We ran DFT-LDA on Sr4Ti3O10:Pb (Ruddlesden-Popper structure, 1 Pb in place of Sr per 2 f.u.) (stress-relaxed, space-group P1, aristotype Ruddlesden-Popper axes labelled so that a ≤ b) (remark: not checked against measurements) and found that its a is 3.849 Å, its cell length b is 3.857 Å, its length of lattice vector c is 27.850 Å, its volume per formula unit is 206.74 Å3, its average M–X–M angle between connected octahedra is 173.8 ° and its maximum deviation of the cell angles from 90° is 0.5 °.
When N_{i} migration in RuTi [No. 221] (exposed to N2 at 1 bar, extrapolated from infinite dilution, ignoring compound formation) is calculated with PBEsol + harmonic transition-state theory on rescaled r2SCAN geometries and vibrations (remark: not checked against measurements), the base-10 logarithm of the permeability in atoms per meter per second at 800 °C is 11.0.
When a two-dimensional TiOBr2 monolayer with the NbOI2-type lattice (optimized from a polar starting geometry) is calculated with r²SCAN (remark: not checked against measurements), the lattice parameter along the M–O–M chain direction is 3.772 Å, the lattice parameter along the halogen-bridged axis is 7.315 Å, the thickness from atomic positions (z_max − z_min) is 3.63 Å, the metal–metal dimerization (long minus short M–M distance across the halogen bridges) is 0.000 Å, the 2D in-plane polarisation is 205 pC/m and the mean effective charge of a metal cation over its polar off-centre shift is 8.9 e.
When HCHO on Rh(111) in the presence of preadsorbed acac (1.9 ligands/nm²) (1.57 nm² cell, acac: acetylacetonate) is calculated with rev-vdW-DF2 (remark: this method missed its lab check on clean surfaces), the ΔE_ads (negative for stable adsorption) is -1.12 eV.